Task: estimate the HISS result for the (100) surface of AgZn2GaO4 (space group I-42m) (9.6 Å film).
Answer: computed lowest direct band-gap energy E_dir 2.749 eV

Task: estimate the PBEsol+D3(BJ) result for KTlCl4 (space group I41/a).
Answer: computed lowest direct band-gap energy E_dir 2.364 eV

Q: What does HISS give for a (110)-oriented surface of monoclinic SrSbS₂I (space group P2₁/m) (16.8 Å film) (remark: doubtful: the cells may differ in a second way, such as a distortion that only some of them made, so their differences needn't come from the stated change)?
A: The computed lowest direct band-gap energy E_dir is 3.084 eV.

Q: What does HSEsol give for a (101)-oriented surface of tetragonal Rb₂PoCl₆ (space group I4/m) (6.0 Å film)?
A: The computed lowest direct band-gap energy E_dir is 4.614 eV.